Simulation summary

Within DFT (r2SCAN), Na4VO4(OH) (space group Pnma) is found to have an RMS atomic displacement (O, a axis, 298 K) of 0.126 Å, a square root of the b-axis mean-square displacement of O at 298 K of 0.120 Å, a √⟨u_c²⟩ of O at 298 K of 0.125 Å, an RMS atomic displacement (H, a axis, 298 K) of 0.203 Å, a square root of the b-axis mean-square displacement of H at 298 K of 0.222 Å and a √⟨u_c²⟩ of H at 298 K of 0.156 Å. Within DFT (r2SCAN), the In 3d core level of InGa3As4 (space group No. 215) (reference: indium, in space group 139) is found to have a core-level binding energy referenced to the VBM of 443.87 eV, a shift in binding energy of -0.03 eV, an initial-state contribution to the core-level shift of -0.53 eV and a core-level shift due to final-state effects of 0.50 eV. Within DFT (r2SCAN), SrCaB5O9Cl·H2O (space group No. 1) (remark: without LO-TO splitting) is found to have a highest phonon wavenumber at q = 0 (without LO–TO splitting) of 3491 cm-1. MgZrIrIn (space group No. 216) was studied in DFT (r2SCAN), where its highest phonon frequency ω_max equals 316 cm-1, its ωLO,max at Γ equals 300 cm-1, its average phonon frequency equals 170 cm-1, its Debye temperature θD from the average phonon frequency equals 326 K, its largest gap in the phonon spectrum equals 64 cm-1 and its zero-point energy (ZPE) equals 31.6 meV per atom. BaAgScS3 (space group P21/m) was studied in HSE06 + SOC, where its intrinsic carrier density at 900 K equals 2.7e+15 cm^-3. Within r²SCAN+rVV10, Tl2ZrS3 (space group No. 11) is found to have an RMS atomic displacement (S, a axis, 298 K) of 0.109 Å, a square root of the b-axis mean-square displacement of S at 298 K of 0.099 Å and a √⟨u_c²⟩ of S at 298 K of 0.117 Å. Holes in BaAgInSe3 (space group No. 11) was studied in r²SCAN + SOC (remark: The undoped crystal's own electrons and holes change the coefficient by 10 μV/K or more up to 10¹⁸ per cm³ at 900 K, and the second set's often at heavier doping and lower temperature too. Those values hang on the gap, and on giving electrons and holes the same relaxation time. r2SCAN usually makes a gap too narrow. HSE06 gives these bands a gap of 1.30 eV), where its thermoelectric power at 900 K and a carrier density of 1e+18 cm⁻³ equals 482 uV/K, its thermoelectric power at 900 K and a carrier density of 1e+19 cm⁻³ equals 455 uV/K, its thermoelectric power at 900 K and a carrier density of 1e+20 cm⁻³ equals 260 uV/K and its thermoelectric power at 900 K and a carrier density of 1e+21 cm⁻³ equals 69 uV/K. Within HSE06 + SOC, electrons in AgInTe2 (space group P-4m2) is found to have a maximum S²σ/τ at 300 K of 3.1 ×10¹⁰ W/(m K² s), a maximum S²σ/τ at 600 K of 11 ×10¹⁰ W/(m K² s) and a maximum S²σ/τ at 900 K of 23 ×10¹⁰ W/(m K² s). Within HSE06 + SOC, Ca3SnH2 (space group No. 63) is found to have an undoped conductivity σ along lattice vector c divided by scattering time τ at 300 K of 0.00011 ×10¹⁸ per Ω m s, an undoped conductivity σ along lattice vector c divided by scattering time τ at 600 K of 0.050 ×10¹⁸ per Ω m s and an undoped conductivity σ along lattice vector c divided by scattering time τ at 900 K of 0.56 ×10¹⁸ per Ω m s. Within HSE06 + SOC, electrons in CaAgGaF6 (space group No. 163) is found to have a thermoelectric power at 900 K and a carrier density of 1e+18 cm⁻³ of -559 uV/K, a thermoelectric power at 900 K and a carrier density of 1e+19 cm⁻³ of -362 uV/K and a thermoelectric power at 900 K and a carrier density of 1e+20 cm⁻³ of -178 uV/K. Within DFT (r2SCAN), YAgZrS4 (space group No. 74) is found to have a Frohlich constant for electrons of 1.10, a polaron binding energy E_pol (electron) of 39 meV, an electron-polaron mass m_pol of 0.48 m₀, a Fröhlich polaron coupling constant for holes of 1.31, a polaron binding energy Ep (holes) of 47 meV and a m_pol (holes) of 0.67 m₀. Ca4SbNTe (space group No. 63) (at 300 K) was studied in r²SCAN+rVV10, where its phonon frequency below which 50% of the heat is carried for a grain size of 100 nm equals 64 cm-1 and its phonon frequency below which 90% of the heat is carried for a grain size of 100 nm equals 253 cm-1.